Computed values

MgTe2Zn (No. 122), (102) facet by r²SCAN+rVV10 -> ionization energy 5.73 eV
orthorhombic CaO3Ti, (100) facet by DFT-r2SCAN -> ionization energy 6.41 eV
AuS2Y (No. 166), (01-12) facet by r²SCAN+rVV10 -> ionization energy 5.89 eV
IrMg24N15 (No. 148), (40-41) facet by DFT-r2SCAN -> ionization energy 2.97 eV
AlK3O3 (No. 12), (11-1) facet by DFT-r2SCAN -> ionization energy 3.11 eV
CdInF3 (P4/nmm), (001) surface by r²SCAN+rVV10 -> ionization energy 4.83 eV
CdTe2Zn (No. 122), (110) facet by DFT-r2SCAN -> ionization energy 5.48 eV
MgN4Si2Zn (No. 7), (010) facet by r²SCAN+rVV10 -> ionization energy 5.01 eV
RbAlTe2 (I-42d), (110) surface by r²SCAN+rVV10 -> ionization energy 5.21 eV
B4In2MgO12Ti (No. 2), (112) facet by DFT-r2SCAN -> ionization energy 7.19 eV
RbPa3O8 (R-3m), (0001) surface by r²SCAN+rVV10 -> ionization energy 3.98 eV
1T-Se2Sn, (0001) facet by r²SCAN+rVV10 -> ionization energy 6.33 eV